Calculated properties

We ran PBEsol at r²SCAN's lattice on interstitial O in MgO (Fm-3m) (charge -2, Td symmetry) and found that its mean distance from O to 4 Mg neighbours (for the defect's O) is 1.836 Å.